First-principles data

Q: What does transition-state theory on rev-vdW-DF2//r2SCAN+rVV10 give for the reaction [C2H3O2]* + Ru(dmpd)2 → dmpd* + [C2H3O2]Ru(dmpd) (Ru(dmpd)2 = bis(2,4-dimethylpentadienyl)ruthenium) at a full inhibitor layer of acetic acid (bound by AcOH + OH* → C2H3O2* + H2O; 0.7 per nm²) on SiOCH, modeled as methylated amorphous SiO2 with 2.8 Si-CH3 and 1.4 OH per nm² (A = 1.45 nm², P = 10 Pa) (remark: not checked against measurements; a higher saddle may lie on the way; a spectator ligand has slipped on or left its metal; from a constrained structure, not a true saddle; one patch of a glass that a learned potential made; the by-product is still bonded; the slab may have a lower form; with estimated vibrations)?
A: The base-10 logarithm of the per-site net rate in s⁻¹ at 150 °C, assuming no competing reactions is -37.9, the base-10 logarithm of the per-site net rate in s⁻¹ at 250 °C, assuming no competing reactions is -30.8 and the base-10 logarithm of the per-site net rate in s⁻¹ at 350 °C, assuming no competing reactions is -26.0.